Computed values

| compound | space group | method | bulk modulus [GPa] | experimental value |
|---|---|---|---|---|
| Sc5Zn2Sb | I4/mcm | r2SCAN | 76 | - |
| ordered HgSe0.25S0.75 | P3_221 | r2SCAN+rVV10 | 24 | - |
| rock-salt NiO | - | r2SCAN+rVV10 | 224 | bulk modulus 205 GPa |
| Li2Ti3O7 | P2_1/m | r2SCAN | 103 | - |
| AgZn2InTe4 | I-4 | r2SCAN+rVV10 | 49 | - |
| Sr7SiN6 | Pbcn | r2SCAN | 69 | - |
| AlMoO3 | P2_1/m | r2SCAN+U | 126 | - |
| In2MoO6 | P4_2/mnm | r2SCAN+U | 190 | - |